DFT results

1. ordered CaI0.5Cl1.5 [Cm]: LDA (remark: doubtful: it includes the strain energy of another functional's geometry) ΔE_mix vs. R-3m CaI2 and R-3m CaCl2 13.21 meV atom⁻¹